First-principles data

r2SCAN+rVV10 gives the reaction Hf-O + H2O → Hf-OH + H-O of one molecule with one Hf-O bond in HfSiO4 with an amorphous structure (attack at Hf with 6 O nearest neighbors, breaking a typical 1.98 Å bond to O, which has 1 Si and 1 Hf as neighbors and a bond angle of 134°) (remark: a learned potential made the glass; other bonds change too; the attacked bond doesn't fully break) a ZPE correction to the barrier measured from the separated reactants (free gas and empty glass) of 0.09 eV and a ZPE correction to ΔE_rxn (relative to the separated gas molecule and glass) of 0.11 eV.
PBEsol ΔSCF on r2SCAN+rVV10 geometries gives an N atom (in C8H20MoN3; bonded to C and Mo; accepting an H bond from O; one of 2 alike) of the adsorbed product of the step O-Mo(NtBu)2(NMe2)* + NH3 → O-Mo(NtBu)2(NH2)* + HNMe2 (earlier: Mo(NtBu)2(NMe2)2 binds at O-H and loses NMe2 as HNMe2) on silanol-terminated SiO2 (α-cristobalite, (101) face) with 4.9 single ≡Si–OH sites per nm² (at a coverage of 0.61/nm²) (remark: not checked against measurements; the product may have lower forms) a core-level N 1s binding-energy shift (relative to N bonded to C and Mo in gaseous Mo(NtBu)2(NMe2)2) of 0.85 eV.
rev-vdW-DF2 on r2SCAN+rVV10 geometries predicts that a lone Au atom on a free-standing graphene sheet with a 555777-type double vacancy (remark: the same calculation in r2SCAN+rVV10 missed its lab check) has an E_ads at the most favorable site, referenced to the isolated atom, positive for binding of 1.25 eV, a saddle-point energy for passing through, measured from the free-atom limit of 3.59 eV, a most favourable site energy, adatom on the perfect sheet taken as zero of -0.87 eV and an E_TS for penetration vs. adatom on the pristine sheet of 3.96 eV.
r²SCAN predicts that interstitial H near the interface of nitrided SiO2 on 4H-SiC(11-20) (5.3 Å into the 4H-SiC from interface 2, bonded to 1 C + 1 Si at charge +1, bonded to 4 Si at charge -1) (remark: one site in one model; a metastable level in HSE06; the same calculation in HSE06 missed its lab check) has a (+1/0) charge transition level above the VBM of 4H-SiC of 1.97 eV.
ωB97M-V/SMD//B3LYP-D4 predicts that CH3C(O)OOH + Si(OH)3(SiH2OH) → CH3COOH + Si(OH)3(OSiH2OH) (in water) (in pure water, 1 M undissociated molecules, continuum solvation only) (remark: checked against only a few measurements) has a ΔG_rxn at 25 °C of -585.9 kJ mol⁻¹ and a reaction electronic energy of -595.3 kJ mol⁻¹.
HSE06 on r2SCAN+rVV10 geometries gives Y-doped wurtzite AlN with Y on 50% of cation sites (0 GPa, one Al24Y24N48 quasirandom supercell, lowest of the unconstrained ferroelectric switching paths found, 48 formula units) a calculated band gap (at the transition state) of 3.15 eV.
LAK on r2SCAN geometries gives interstitial H (charge 0; with a neutral H atom or a hole on O) in low-density a-InGaZnO4 model with ρ = 5.24 g·cm⁻³ (remark: not checked against measurements; a learned potential made the glass; such forms are almost never the stable ones; some sites ionize in HSE06) a σ of the entire EPR pattern (In, Ga and H hfs), avg. of 7 sites of 20.9 mT, a narrowest overall EPR linewidth (standard deviation) from In, Ga and H hyperfine interactions across 7 sites of 14.7 mT, a highest root-mean-square width of the overall ESR hyperfine envelope from In, Ga and H nuclei among 7 sites of 34.9 mT and a 1σ scatter over 7 sites in the square root of the second central moment of the full ESR spectrum from In, Ga and H hyperfine splittings of 6.5 mT.
r²SCAN predicts that the 180° domain wall on (100) in polar orthorhombic (Pca21) ZrO2 (with the tetragonal pattern kept and the polar layers in register, strained across the polar axis by +1.5% along a and 0% along b) (remark: not checked against measurements) has an E_DW of 185.6 mJ/m², a domain-wall migration barrier for a one-step shift of the whole wall, with O staying in its cation tetrahedron of 72.7 mJ/m² and a polarization step across the wall, oxygen staying in its cation tetrahedron of 95.9 μC/cm2.
DD-r2SCAN gives the point defect Pd_Si in zinc-blende SiGe (space group F-43m, No. 216) (ordered alloy, total magnetic moment 1 μB for q = -1 and 0 μB for q = -2) (remark: the spin is unsure; from an extrapolated curve; such barriers missed their lab check, and real ones can be far lower) a classical hole capture barrier at charge -2 from the configuration coordinate diagram of 1.33 eV.
r2SCAN+rVV10 gives the band of the torsion of NH2 bonded to Al (mixed with the wag of NH2 bonded to Al; the higher in wavenumber of 2 such; one mode per cell) on AlN(0001) surface with 75% of the surface Al sites terminated by NH2 and 25% by NH3 (in-plane cell area of 1.0 nm²) (remark: the slab has an unscreened polarization field) a share of the assigned vibration in the band of 32 %.
DD-r2SCAN gives the point defect Ir_Si in β-trisilicon tetranitride (ground-state structure at each charge state q) (remark: not checked against measurements) a relaxation volume in charge state 0 of 6.3 Å^3.
r²SCAN gives the point defect Sb_La in hexagonal lanthanum sesquioxide (space group P-3m1, No. 164) (defect charge -2, O site with CN = 4, host d(O–La) = 2.37–2.45 Å) (remark: such values missed their lab check, which had only other elements) a La 3d XPS binding energy shift from the pristine host (initial-state approximation, one atom 2.6 Å away from the defect center) of -0.20 eV, a La 3d XPS binding energy shift from the pristine host (initial-state approximation, one atom 2.9 Å away from the defect center) of -0.20 eV, a La 3d XPS binding energy shift from the pristine host (initial-state approximation, one atom 3.0 Å away from the defect center) of -0.15 eV, a La 3d XPS binding energy shift from the pristine host (initial-state approximation, one atom 3.2 Å away from the defect center) of 0.05 eV, a La 3d XPS binding energy shift from the pristine host (initial-state approximation, one atom 4.2 Å away from the defect center) of -0.31 eV and a La 3d XPS binding energy shift from the pristine host (initial-state approximation, one atom 4.4 Å away from the defect center) of -0.35 eV.
ωB97X-D3(BJ) gives gaseous GaMe3(NMe3) (name: trimethyl(trimethylamine)gallium) a center-to-ligand Ga-C separation of 1.995 angstrom, a Ga–N distance of 2.173 angstrom, a C-Ga-C bond angle of 116 ° and a bond angle ∠(C–Ga–N) of 101 °.
ωB97M-V//ωB97X-D3(BJ) gives the gas-phase dissociation Zr(NH2)2(NMe2)⁻ → Zr(NH2)2⁻ + NMe2 (remark: not checked against measurements) a D(0 K) of 3.56 eV.
ωB97X-D3(BJ) gives the gas-phase protolysis MoH2Cp2 + HI → MoHCp2I + H2 a Mo–H interatomic distance for the bond that reacts in the first reactant of 1.67 angstrom, a Mayer bond index for the Mo-H bond that reacts in the first reactant of 0.84, a Hirshfeld atomic charge on molybdenum in reactant 1 of 0.35 e, a reacting H-I bond distance in reactant 2 of 1.61 angstrom and a H–I Mayer bond order in the second reactant (reacting bond) of 0.99.
harmonic transition-state theory on RPBE//rev-vdW-DF2 predicts that the transfer of one hydrogen atom from adsorbed CH2NCH2 to the Mo/N-terminated β-Mo2N(001) surface to leave adsorbed CH2NCH (remark: the program warned about an electronic state) has a log10 of the forward rate constant in s⁻¹ at 200 °C of 9.1, a log10 of the forward rate constant in s⁻¹ at 300 °C of 9.8, a log10 of the forward rate constant in s⁻¹ at 400 °C of 10.3 and a log10 of the backward rate constant in site⁻¹ s⁻¹ at 300 °C and unit coverages of 7.4.
rev-vdW-DF2 gives the reaction RuCl2(CO)3* + H* → RuCl(CO)3* + HCl* on Al-terminated RuAl(100) (remark: this method puts whole depositions too far uphill) a surface reaction energy ΔE, each adsorbate in its own cell of 1.07 eV.
dielectric-dependent range-separated hybrid r2SCAN gives Ag_Te in free-standing monolayer 2H-MoTe2 a q at E_F = E_VBM + E_g/2 of 0.00 e, a most positive thermodynamically stable charge of 1 e and a lower end of the range of stable charges of -1 e.
r2SCAN+rVV10//rev-vdW-DF2 gives CH2N/HfN(100) with mixed Hf/N termination (remark: the same calculation in rev-vdW-DF2 missed its lab check; the program warned about an electronic state) an energy of formation from CH4(g), NH3(g) and H2(g) of 1.21 eV.
r²SCAN gives an O atom (bonded to 3 Ga; 3.77 Å from the defect) at an O vacancy holding two H (charge +2; as one H on metal and a hydroxyl; the missing O was bonded to 2 In, 1 Ga and 1 Zn; nearest metals Zn at 2.0 Å, Ga at 2.1 Å, In at 2.5 Å, In at 2.9 Å and Ga at 3.2 Å) in amorphous In-Ga-Zn oxide (In:Ga:Zn = 1:2:1) (remark: such values missed their lab check; a learned potential made the glass) a ¹⁷O NMR quadrupolar coupling parameter C_Q of 5.02 MHz and an EFG tensor asymmetry of 0.70.
rev-vdW-DF2 predicts that the reaction Mo(N(CH3)2)4* → Mo(N(CH3)2)3* + N(CH3)2* on Mo(110) precovered with 3.4 N(CH3)2 per nm² (in-plane cell area 1.75 nm²) (remark: this method missed its lab check on clean surfaces' barriers) has an energy barrier for the surface reaction from the adsorbed initial state of 0.38 eV, an energy of the activated complex relative to the reactant in the gas phase of -0.48 eV and an E_TS(covered) − E_TS(clean), both relative to the gas phase of 3.48 eV.
harmonic transition-state theory on r2SCAN+rVV10//rev-vdW-DF2 gives the dissociation of adsorbed CH3F into adsorbed CH3 and F on Ir(211) (remark: the same calculation in rev-vdW-DF2 missed its lab check on barriers) a log10 of the forward rate constant in s⁻¹ at 200 °C of -0.2, a log10 of the forward rate constant in s⁻¹ at 300 °C of 2.0, a log10 of the forward rate constant in s⁻¹ at 400 °C of 3.5, a log10 of the backward rate constant in site⁻¹ s⁻¹ at 300 °C and unit coverages of -11.7 and a log₁₀ of the surface reaction probability per collision from the gas phase at 300 °C of -8.6.
r2SCAN+rVV10 on rescaled rev-vdW-DF2 geometries gives the (112) slab of tetragonal WSi2 with one Br atom substituted at the W site 3.1 Å below its Si-terminated surface (Br shifts off the site during geometry optimization) (remark: the same calculation in rev-vdW-DF2 missed its lab check on pure metals; metastable, as a structure with a displaced host atom lies over 1 eV lower; reference state: metastable, as a structure with a displaced host atom lies lower) a ΔE_seg (this site minus the equivalent site at 5.1 Å depth) of -1.34 eV.
rev-vdW-DF2 gives PF3 adsorbed on Ru(0001) precovered with 5.9 CO per nm² (1.02 nm² cell) a net atoms-in-molecules (AIM) charge of the adsorbate of -0.03 e, a work function change upon adsorption, ΔΦ of 0.03 eV and a highest harmonic vibrational frequency of the adsorbate of 817 cm^-1.